First-principles data

| Formula | Symmetry | Case | Method | Remark | γ_surf [J/m2] |
|---|---|---|---|---|---|
| Pd2Al | Pnma | (100) surface, 8.1 Å film | HISS+SOC | doubtful: it includes the strain energy of another functional's geometry | 1.68 |
| RuPt | P-6m2 | (11-20) surface, 4.1 Å film | SevenNet-l3i5 (machine-learned potential) | - | 2.01 |
| Ir4Rh5 intermetallic | #139 | (1 1 0) face, slab thickness = 11.4 Å | r2SCAN | - | 3.05 |
| yttrium scandium sulfide YSc5S6 | #12 | (0 1 0) face, slab thickness = 11.0 Å | HISS+SOC | doubtful: it includes the strain energy of another functional's geometry | 1.01 |
| Pt2Pd3Cu | P4/mmm | (101) surface, 10.7 Å film | HSE12s | doubtful: it includes the strain energy of another functional's geometry | 1.54 |
| beryllium hafnium silicide BeHfSi | #194 | (11-20) face, slab thickness = 7.4 Å | r2SCAN | - | 2.42 |
| TiCu2 intermetallic | #63 | (1 0 0) face, slab thickness = 7.9 Å | WC | doubtful: it includes the strain energy of another functional's geometry | 2.58 |
| ZrGeO4 (1 1 0) | #141 | slab thickness = 11.9 Å | PBEsol | - | 1.14 |
| actinium cobalt chloride Ac4CoCl5 | #71 | (1 0 0) face, slab thickness = 4.0 Å | r2SCAN+rVV10 | - | 0.62 |
| MnCo5 intermetallic | #123 | (1 0 1) face, slab thickness = 9.5 Å | PBEsol | doubtful | 3.05 |
| Y6Rh5Ga | Immm | (001) surface, 21.7 Å film | HSE06 | doubtful: it includes the strain energy of another functional's geometry | 1.25 |
| Ca3CuIn3Si2 | P-62m | (10-10) surface, 12.5 Å film | r2SCAN | - | 0.90 |
| potassium tantalum oxide KTaO3 | #15 | (0 1 0) face, slab thickness = 10.6 Å | vdW-DF | doubtful: it includes the strain energy of another functional's geometry | 0.59 |
| yttrium scandium arsenide YScAs | #129 | (1 0 0) face, slab thickness = 6.1 Å | PBEsol | - | 1.35 |
| CaZnSn intermetallic | #216 | (1 1 0) face, slab thickness = 7.0 Å | PET-MAD-S 1.6 (machine-learned potential) | - | 0.85 |
| Fe2Pt3 intermetallic | #43 | (0 1 0) face, slab thickness = 12.9 Å | BLYP | doubtful: it includes the strain energy of another functional's geometry | 1.40 |
| Sn2Ge3S2Se3 (0 1 0) | #8 | slab thickness = 4.0 Å | WC | doubtful: it includes the strain energy of another functional's geometry | 0.24 |
| PrTeCl (1 0 0) | #129 | slab thickness = 4.4 Å | r2SCAN | - | 0.23 |
| MgAgCu2 intermetallic | #119 | (1 0 0) face, slab thickness = 7.7 Å | r2SCAN+D4 | - | 1.37 |
| NiCu intermetallic | #12 | (0 0 1) face, slab thickness = 3.8 Å | MEAM (force field) | - | 1.41 |
| Cs2SnBr4I2 | I4/mmm | (100) surface, 11.9 Å film | AM05 | doubtful: it includes the strain energy of another functional's geometry | 0.07 |
| V4W intermetallic | #166 | (11-20) face, slab thickness = 8.5 Å | PET-OMat-S (machine-learned potential) | - | 2.52 |
| indium selenide In2Se | #63 | (0 0 1) face, slab thickness = 9.0 Å | r2SCAN | - | 0.30 |
| BaSrZr2O6 | I-42m | (100) surface, 11.6 Å film | rigid-ion Morse (force field) | - | 1.95 |